Calculated properties

- thermal ALD of CuAl2 on Al/Cu-terminated θ-CuAl2(101) from [CuCl]3, then Al(C2H5)3, doses: 10 Pa for 2 s then 100 Pa for 10 s, with 5 s purges: a mean-field microkinetic model on rev-vdW-DF2 (worse than guessing on published processes) (remark: this model missed its lab check; growth may be false or begin too cold, as the functionals may put it too far downhill; growth from the precursor alone may be false; saturation is unsure, as dense layers rebuild the surface; self-limited growth, off the film's composition; the amount may depend on the film's assumed reach) net growth per cycle (GPC) of Al at 200 °C 4.8 atoms/nm², net growth per cycle (GPC) of Cu at 200 °C 19 atoms/nm²